DFT results

According to HSE06, the FePt2 (001) surface (space group I4/mmm) (slab thickness = 11.3 Å) (remark: doubtful) has a work function φ of 5.15 eV.
According to r2SCAN+D3(BJ), the (11-20) surface of corundum-type V2O3 (space group R-3c) (4.8 Å film) has a work function φ of 4.03 eV. Experimentally, V2O3 (R-3c) has a work function of 4.9 eV (average for clean surface).
According to r2SCAN+SOC, the Y2Pd2In (100) surface (space group P4/mbm) (slab thickness = 15.3 Å) has a work function φ of 3.23 eV.
According to HSE06, the Sc2Ni3Zn (10-10) surface (space group P6_3/mmc) (slab thickness = 12.9 Å) has a work function φ of 3.34 eV.
According to vdW-DF, the Mg2Sc2Ag3 (0001) surface (space group R-3m) (slab thickness = 14.2 Å) has a work function φ of 3.16 eV.
According to HLE17, the HfZr2N (11-20) surface (space group R-3m) (slab thickness = 4.8 Å) has a work function φ of 3.36 eV.
At the WC level, the Sc2Hf2Co3 (10-11) surface (space group R-3m) (slab thickness = 11.2 Å) shows a work function φ of 2.77 eV.
At the HSE06 level, the Sc5PtIn4 (101) surface (space group P4/mmm) (slab thickness = 9.6 Å) shows a work function φ of 3.50 eV.
At the PBEsol level, a neutral germanium vacancy (V_Ge) in a sheet of PdGeSe4 (36-atom supercell) shows a work function φ of 5.24 eV.
At the PBEsol+SOC level, the (100) surface plane of iron platinum (FePt) (space group C2/m) (slab thickness = 4.3 Å) shows a work function φ of 5.20 eV.
At the PBEsol level, the LaYAgCu (110) surface (space group F-43m) (slab thickness = 7.6 Å) shows a work function φ of 3.09 eV.
At the HSE06 level, the HfPtNiZn (100) surface (space group I-4m2) (slab thickness = 4.0 Å) shows a work function φ of 4.17 eV.
According to r2SCAN+SOC, the (311) surface of Po (space group Pm-3m) (11.9 Å film) has a work function φ of 4.40 eV.
According to PBEsol, the Mg3IrCu (100) surface (space group Cmcm) (slab thickness = 6.7 Å) (remark: doubtful: the cell's symmetry or starting geometry may have kept it from a lower structure) has a work function φ of 4.05 eV.
At the PBEsol level, the W3Cr2 (001) surface (space group P4/mmm) (slab thickness = 7.6 Å) shows a work function φ of 4.46 eV.
At the HSE06 level, the (100) surface plane of chromium diphosphide (CrP2) (space group C2/m) (slab thickness = 14.1 Å) shows a work function φ of 4.62 eV.
According to r²SCAN, the (11-20) surface of CoPdNi3 (space group R3m) (6.3 Å film) has a work function φ of 4.47 eV.
At the HSE06 level, the Sc2ZrCoCu2Al3 (010) surface (space group Amm2) (slab thickness = 17.0 Å) shows a work function φ of 3.32 eV.
According to PBEsol, the NbIrCuAl (110) surface (space group F-43m) (slab thickness = 8.7 Å) has a work function φ of 4.55 eV.
At the HSE12 level, the Cu2AsSe2S (010) surface (space group Cmc2_1) (slab thickness = 7.3 Å) shows a work function φ of 6.03 eV.
At the optB88-vdW level, the SnPtGe (110) surface (space group F-43m) (slab thickness = 4.4 Å) shows a work function φ of 4.37 eV.
According to HSE06, the (001) surface of MgIn2 (space group C2/c) (20.6 Å film) has a work function φ of 3.90 eV.
At the r2SCAN+SOC level, the HfPtPdCu (100) surface (space group I-4m2) (slab thickness = 7.9 Å) shows a work function φ of 4.49 eV.
According to HSE06, a (001) film of La2Au4Ag3 (about 7 Å thick (on the ordered crystal's own axes), with Zn for the outermost Au) has a work function φ of 3.57 eV.
At the r2SCAN+SOC level, the ZrAg4 (001) surface (space group Immm) (slab thickness = 14.5 Å) shows a work function φ of 3.43 eV.
At the r²SCAN level, the (100) surface plane of cobalt monogermanide (CoGe) (space group Pnma) (slab thickness = 8.0 Å) shows a work function φ of 4.78 eV.
At the HSE06 level, the Ag4Cu (101) surface (space group P4/nmm) (slab thickness = 11.3 Å) (remark: doubtful) shows a work function φ of 4.11 eV.
According to HSEsol, the Y3Cu4Zn2 (110) surface (space group C2/m) (slab thickness = 11.6 Å) has a work function φ of 3.55 eV.
At the HSE06 level, the Ti2Ru (010) surface (space group Cmcm) (slab thickness = 13.2 Å) shows a work function φ of 4.29 eV.
At the SCAN+rVV10 level, the (10-10) surface of La3ZnIn2 (space group P-3m1) (14.1 Å film) shows a work function φ of 3.16 eV.
According to HSE06, the SrAu2Al2 (100) surface (space group P4/nmm) (slab thickness = 6.7 Å) has a work function φ of 3.52 eV.
At the r²SCAN level, the (010) surface of Zr3MoRu2Si3 (space group Amm2) (11.8 Å film) shows a work function φ of 3.93 eV.